Computed values

formula	case	functional	Hirshfeld charge on Sn [e]	lowest net atomic charge on Cl from Hirshfeld population analysis [e]	maximum Hirshfeld partial charge among the Cl atoms [e]	Hirshfeld charge on the hexafluoroacetylacetonato ligand [e]	Hirshfeld spin population on the Sn atom	Hirshfeld ρs per Cl atom
gaseous SnCl3(hfac)⁻	doublet, anion of: trichloro(hexafluoroacetylacetonato)tin	ωB97X-D3(BJ)	0.61	-0.28	-0.23	-0.86	0.02	0.00